Computed values

We ran ωB97M-V//ωB97X-D3(BJ) on the process e⁻ + GeH(NH2)2 → GeH(NH2)⁻ + NH2 (DEA, gas phase) (remark: not checked against measurements) and found that its thermochemical onset at 0 K is 1.69 eV.
We ran B2GP-PLYP-D3(BJ)//ωB97X-D3(BJ) on the gas-phase ion-pair formation e⁻ + PHCl2 → PHCl⁺ + Cl⁻ + e⁻ (remark: not checked against measurements) and found that its thermochemical onset at 0 K is 8.79 eV.
We ran ωB97M-V//ωB97X-D3(BJ) on the ionizing collision of an electron with a free MoH5 molecule producing MoH4 + H⁺ + 2e (remark: not checked against measurements) and found that its thermochemical onset at 0 K is 15.53 eV.
When the gas-phase ion-pair formation e⁻ + SiH2(NCO) → SiH2⁺ + NCO⁻ + e⁻ is calculated with B2GP-PLYP-D3(BJ)//ωB97X-D3(BJ) (remark: not checked against measurements), the thermochemical onset at 0 K is 9.49 eV.
We ran ωB97M-V//ωB97X-D3(BJ) on ion-pair production in the gas phase (e + [MgF2]2 → MgF2⁺ + MgF2⁻ + e) (remark: not checked against measurements) and found that its thermochemical onset at 0 K is 14.54 eV.
When ion-pair production in the gas phase (e + SnO2 → SnO⁺ + O⁻ + e) is calculated with PBE0-D3(BJ)//ωB97X-D3(BJ) (remark: not checked against measurements), the thermochemical onset at 0 K is 10.41 eV.
We ran CCSD(T)//ωB97X-D3(BJ) on the gas-phase ion-pair formation e⁻ + ScCl2(NHMe) → ScCl2⁻ + NHMe⁺ (rearranged) + e⁻ (remark: not checked against measurements; spin-contaminated) and found that its thermochemical onset at 0 K is 8.69 eV.
We ran PBE0-D3(BJ)//ωB97X-D3(BJ) on the gas-phase dissociative ionization e⁻ + InMe2(GeH3) → InMe(GeH3)⁺ + CH3 + 2 e⁻ (remark: not checked against measurements) and found that its thermochemical onset at 0 K is 8.49 eV.
When dissociative electron attachment to gas-phase SiCl(NH3) giving Si(NH3)⁻ (a weakly bound complex of fragments) + Cl is calculated with PBE0-D3(BJ)//ωB97X-D3(BJ) (remark: not checked against measurements), the thermochemical onset at 0 K is 3.70 eV.
We ran PBE0-D3(BJ)//ωB97X-D3(BJ) on the gas-phase DEA reaction CFCl3 + e⁻ → CFCl2 + Cl⁻ (remark: not checked against measurements) and found that its thermochemical onset at 0 K is -0.43 eV.
When the gas-phase dissociative electron attachment e⁻ + TiCl(OMe) → TiCl⁻ + OCH3 is calculated with r2SCAN-D4//ωB97X-D3(BJ) (remark: not checked against measurements), the thermochemical onset at 0 K is 3.80 eV.
We ran r2SCAN-D4//ωB97X-D3(BJ) on the process e⁻ + MoCl2(CO)3 → MoCl2(CO)2⁻ + CO (DEA, gas phase) (remark: not checked against measurements; a ground state's spin is unsure) and found that its thermochemical onset at 0 K is -1.77 eV.
We ran PBE0-D3(BJ)//ωB97X-D3(BJ) on the gas-phase dissociative ionization e⁻ + Ru(CO)2(CNMe) → Ru(CO)2 + CNMe⁺ + 2 e⁻ (CNMe: methyl isocyanide) (remark: not checked against measurements) and found that its thermochemical onset at 0 K is 13.14 eV.
We ran PBE0-D3(BJ)//ωB97X-D3(BJ) on the process e⁻ + InCl3(PH3) → InCl3⁻ + PH3 (DEA, gas phase) (remark: not checked against measurements) and found that its thermochemical onset at 0 K is -1.71 eV.
We ran r2SCAN-D4//ωB97X-D3(BJ) on the gas-phase DEA reaction AlHF2 + e⁻ → AlHF + F⁻ (remark: not checked against measurements) and found that its thermochemical onset at 0 K is 3.34 eV.
We ran PBE0-D3(BJ)//ωB97X-D3(BJ) on the gas-phase dissociative ionization e⁻ + SiCl3(OMe) → SiCl3⁺ + OCH3 + 2 e⁻ (remark: not checked against measurements) and found that its thermochemical onset at 0 K is 12.66 eV.
When the gas-phase dissociative electron attachment e⁻ + GeCl2(NEt2) → GeCl(NEt2) + Cl⁻ is calculated with B2GP-PLYP-D3(BJ)//ωB97X-D3(BJ) (remark: not checked against measurements), the thermochemical onset at 0 K is -1.56 eV.
When the gas-phase dissociative ionization e⁻ + WMe → W + CH3⁺ + 2 e⁻ is calculated with ωB97M-V//ωB97X-D3(BJ) (remark: not checked against measurements; a ground state's spin is unsure), the thermochemical onset at 0 K is 12.44 eV.
We ran ωB97M-V//ωB97X-D3(BJ) on the gas-phase DEA reaction WOBr4 + e⁻ → WOBr3 + Br⁻ (remark: not checked against measurements) and found that its thermochemical onset at 0 K is -1.37 eV.
When the gas-phase dissociative ionization e⁻ + P(vinyl)3 → P(vinyl)2⁺ + C2H3 + 2 e⁻ is calculated with ωB97M-V//ωB97X-D3(BJ) (remark: not checked against measurements), the thermochemical onset at 0 K is 10.48 eV.
We ran B2GP-PLYP-D3(BJ)//ωB97X-D3(BJ) on the gas-phase dissociative electron attachment e⁻ + Ta(NtBu)F → Ta(NtBu)⁻ + F (remark: not checked against measurements; spin-contaminated) and found that its thermochemical onset at 0 K is 5.84 eV.
We ran CCSD(T)//ωB97X-D3(BJ) on the gas-phase electron-impact dissociative ionization e + C2H5Br → C2H5⁺ + Br + 2e (parent molecule: bromoethane) and found that its thermochemical onset at 0 K is 11.03 eV.
We ran PBE0-D3(BJ)//ωB97X-D3(BJ) on the gas-phase dissociative electron attachment e⁻ + WOCl4(SMe2) → WOCl3(SMe2) + Cl⁻ (remark: not checked against measurements) and found that its thermochemical onset at 0 K is -1.13 eV.
We ran r2SCAN-D4//ωB97X-D3(BJ) on the gas-phase dissociative ionization e⁻ + ZnEt(NMe2) → Zn(NMe2)⁺ + C2H5 + 2 e⁻ (remark: not checked against measurements) and found that its thermochemical onset at 0 K is 9.89 eV.